When BaPb (Cmcm, #63) is calculated with r2SCAN, from the Fermi surface, the average plasma frequency is 2.14 eV.